| crystal | space group | case | method | result | experimental value |
|---|---|---|---|---|---|
| trigonal Al<sub>3</sub>GaIn<sub>2</sub>P<sub>6</sub> | P3m1, #156 | cell parameters taken from In<sub>2</sub>GaAl<sub>3</sub>As<sub>6</sub> | PBE | VRH shear modulus G 36.60 GPa; E<sub>Hill</sub> 84.56 GPa; elastic modulus C<sub>11</sub> 92.85 GPa; elastic modulus C<sub>12</sub> 18.94 GPa; elastic modulus C<sub>13</sub> 9.67 GPa | - |
| Rb2KVO8 | I-42m | - | MACE-MPA-0 (machine-learned potential) | VRH shear modulus G 12.72 GPa; E<sub>Hill</sub> 33.87 GPa; elastic modulus C<sub>11</sub> 63.69 GPa; elastic modulus C<sub>12</sub> 24.02 GPa; elastic modulus C<sub>13</sub> 22.61 GPa; elastic modulus C<sub>33</sub> 41.70 GPa | - |
| cubic Pt<sub>7</sub>Ag | Fm-3m, #225 | - | PET-OMat-S (machine-learned potential) | VRH shear modulus G 55.54 GPa; E<sub>Hill</sub> 153.9 GPa; elastic modulus C<sub>11</sub> 268.6 GPa; elastic modulus C<sub>12</sub> 201.5 GPa; elastic modulus C<sub>44</sub> 77.79 GPa | - |
| trigonal Pb<sub>2</sub>SnSe<sub>2</sub>Te | P-3m1, #164 | - | SevenNet-l3i5 (machine-learned potential) | VRH shear modulus G 21.60 GPa; E<sub>Hill</sub> 55.58 GPa; elastic modulus C<sub>11</sub> 70.99 GPa; elastic modulus C<sub>12</sub> 25.09 GPa; elastic modulus C<sub>13</sub> 34.68 GPa; elastic modulus C<sub>33</sub> 59.89 GPa | - |
| NaAlTe2 | I4/mcm | - | PBEsol | VRH shear modulus G 8.98 GPa; E<sub>Hill</sub> 24.11 GPa; elastic modulus C<sub>11</sub> 29.59 GPa; elastic modulus C<sub>12</sub> 27.34 GPa; elastic modulus C<sub>13</sub> 11.03 GPa | - |
| B1 PbS | - | - | MS2 | VRH shear modulus G 32.02 GPa; E<sub>Hill</sub> 81.42 GPa; elastic modulus C<sub>11</sub> 144.7 GPa; elastic modulus C<sub>12</sub> 16.68 GPa; elastic modulus C<sub>44</sub> 19.34 GPa; ν<sub>VRH</sub> 0.271 | shear modulus 31.9 GPa (galena, 298 K, isotropic average), Young's modulus 84 GPa (cubic, 293 K, polycrystal average from single-crystal data), C11 127 GPa (galena, single crystal, 298 K), C12 29.8 GPa (cubic), C44 24.8 GPa (cubic), Poisson's ratio 0.27 (polycrystal) |
| cubic Co<sub>4</sub>NbTi | F-43m, #216 | - | MACE-MPA-0 (machine-learned potential) | VRH shear modulus G 67.00 GPa; E<sub>Hill</sub> 181.1 GPa; elastic modulus C<sub>11</sub> 278.5 GPa; elastic modulus C<sub>12</sub> 165.1 GPa; elastic modulus C<sub>44</sub> 74.90 GPa | - |
| tetragonal InScN<sub>2</sub> | P4/mmm, #123 | - | PBEsol | VRH shear modulus G 120.8 GPa; E<sub>Hill</sub> 300.2 GPa; elastic modulus C<sub>11</sub> 381.9 GPa; elastic modulus C<sub>12</sub> 83.35 GPa; elastic modulus C<sub>13</sub> 127.2 GPa | - |
| cubic TiBaO<sub>3</sub> | Pm-3m, #221 | cell parameters taken from BaPbO<sub>3</sub> | SevenNet-0 (machine-learned potential) | VRH shear modulus G 26.95 GPa; E<sub>Hill</sub> 70.99 GPa; elastic modulus C<sub>11</sub> 68.60 GPa; elastic modulus C<sub>12</sub> 62.63 GPa; elastic modulus C<sub>44</sub> 76.09 GPa | unstrained TiBaO3 (P4mm): Young's modulus 110 GPa (298 K, poled ceramic); unstrained TiBaO3 (tetragonal, P4mm): shear modulus 67 GPa (293 K, polycrystal average from single-crystal data) |
| rhombohedral HgZn<sub>3</sub>SeTe<sub>3</sub> | R3m, #160 | - | PET-OMat-S (machine-learned potential) | VRH shear modulus G 18.44 GPa; E<sub>Hill</sub> 48.13 GPa; elastic modulus C<sub>11</sub> 68.21 GPa; elastic modulus C<sub>12</sub> 27.66 GPa; elastic modulus C<sub>13</sub> 24.55 GPa; elastic modulus C<sub>33</sub> 79.98 GPa | - |
| orthorhombic ZrAl<sub>2</sub>O<sub>5</sub> | Cmcm, #63 | - | MACE-MPA-0 (machine-learned potential) | VRH shear modulus G 72.43 GPa; E<sub>Hill</sub> 187.7 GPa; ν<sub>VRH</sub> 0.296; v<sub>L</sub> (polycrystal) 7.858 km/s; polycrystalline transverse sound velocity 4.232 km/s; Debye temperature from elastic constants 622.1 K | - |
| monoclinic Ti<sub>5</sub>Hf<sub>3</sub>Si<sub>8</sub> | Pm, #6 | - | PET-MAD-S 1.6 (machine-learned potential) | VRH shear modulus G 93.33 GPa; E<sub>Hill</sub> 229.1 GPa | - |
| monoclinic PtTiS<sub>4</sub> | P2/m, #10 | - | PBE+D3(BJ) | VRH shear modulus G 29.24 GPa; E<sub>Hill</sub> 72.18 GPa; ν<sub>VRH</sub> 0.234 | - |
| monoclinic HgLi<sub>4</sub>GeO<sub>4</sub> | C2/m, #12 | - | SevenNet-0 (machine-learned potential) | VRH shear modulus G 37.51 GPa; E<sub>Hill</sub> 95.25 GPa; ν<sub>VRH</sub> 0.270; v<sub>L</sub> (polycrystal) 4.702 km/s; polycrystalline transverse sound velocity 2.640 km/s; Debye temperature from elastic constants 390.2 K | - |
| rhombohedral LuAgS<sub>2</sub> | R-3m, #166 | - | vdW-DF | VRH shear modulus G 13.63 GPa; E<sub>Hill</sub> 38.05 GPa; elastic modulus C<sub>11</sub> 117.0 GPa; elastic modulus C<sub>12</sub> 42.75 GPa; elastic modulus C<sub>13</sub> 42.68 GPa | - |
| orthorhombic Be<sub>4</sub>CdSSe<sub>4</sub> | Imm2, #44 | - | PET-MAD-S 1.6 (machine-learned potential) | VRH shear modulus G 44.00 GPa; E<sub>Hill</sub> 110.0 GPa; ν<sub>VRH</sub> 0.249; v<sub>L</sub> (polycrystal) 5.440 km/s; polycrystalline transverse sound velocity 3.143 km/s; Debye temperature from elastic constants 392.7 K | - |